First-principles data

- Ca2MgAsSb in Cmc21, (100) surface, 8.8 Å film: MS0 ionization potential 3.81 eV
- GeGaSbSe in #156, 2D sheet, 2 ML: rVV10 (remark: doubtful) ionization potential 5.32 eV
- Hf₂PtSe₃Te₃ in #8, 2D sheet, layer number N = 1: rVV10 ionization potential 5.04 eV
- zinc monoxide(001) in #61, thickness t = 8.4 Å: vdW-DF2 ionization potential 6.38 eV; vs observed: ZnO (P63mc): ionisation energy 7.82 eV (photoemission threshold)
- Ge₂SSe, 2D sheet: GGA-PBEsol ionization potential 4.43 eV
- CsI₄(001) in #14, thickness t = 20.4 Å: TM ionization potential 5.46 eV
- Sb₂S₂Te in #166, 2D sheet, 2 ML: r2SCAN+D4 ionization potential 5.97 eV
- Cs2KIrH6 in Fm-3m, (110) surface, 6.2 Å film: r²SCAN ionization potential 3.08 eV